compound & space group & case & method & result & measured \\
\hline
tetragonal InAgTe₂ & I4̄2d & - & QSGW with the vertex & bandgap Eg (QSGW + vertex) 1.21 eV; minimum vertical gap Eg,dir at the vertex-corrected QSGW level 1.21 eV & band gap 0.96 eV (chalcopyrite), smallest direct gap 1.12 eV (300 K, absorption) \\
Ca2MnO4 & Cmce & - & r2SCAN+rVV10 & net magnetization 0.00 μB/atom & - \\
Mg2ZrCu & I4/mmm & interstitial N & r²SCAN & binding energy of a single interstitial N atom 2.65 eV; relaxation volume of one N interstitial -2.7 Å³; change in total cell magnetisation on addition of one nitrogen atom 0.00 Bohr magnetons & - \\
hexagonal Mo₃InS₃ & P6₃/m & - & r2SCAN+rVV10 & formation energy -0.61 eV per atom & - \\
MgHgO2 & R-3m & - & r²SCAN & mass per unit volume 8.00 g cm⁻³; energy above the convex hull of competing phases -2 meV/atom; cohesive energy (E_coh) 3.65 eV per atom & - \\
tetragonal AlHg₂CuS₄ & I4̄2m & - & r2SCAN+rVV10 & formation energy -0.58 eV per atom & - \\
double perovskite CaBa₂TeO₆ & - & - & HSE & calculated smallest direct band-gap energy Eg,dir 5.28 eV; calculated Eg^SOC 5.28 eV & - \\
orthorhombic Sr₂Si₅N₈ & Pmn2₁ & - & derived from a search for surface states (r2SCAN) & bulk bandgap retention at the surface with a semilocal functional 72 % & - \\
tetragonal Ga₃Ir & P4₂/mnm & - & r2SCANh & calculated smallest direct band-gap energy Eg,dir 0.46 eV; mass per unit volume 9.57 g cm⁻³; energy above the convex hull of competing phases 24 meV/atom & - \\
hexagonal Al₂Ni₃Ca & P6/mmm & - & RPA on RPBE's orbitals, for r2SCAN's lowest face & surface energy γ (RPA) 1.70 J/m^2 & - \\
orthorhombic Al₃GaMn & Imma & - & r²SCAN & bulk modulus B 84 GPa & - \\
rhombohedral TiSc₁₇B₃₆ & R3̄m & (101̄4)-oriented surface & r²SCAN & surface energy per unit area 3.06 J/m^2 & - \\